Calculations on Cu1 N2 P1 (P42/mmc) with DFT-PBE yield a density of 4.70 g/cm3, an energy relative to the most stable decomposition products of 175 meV per atom and a cohesive energy per atom of 4.39 eV atom⁻¹.
With r2SCAN+U, we obtain for Ni3 O8 Zn4 (I4/mmm) a density of 6.31 g/cm3 and an energy relative to the most stable decomposition products of 61 meV per atom.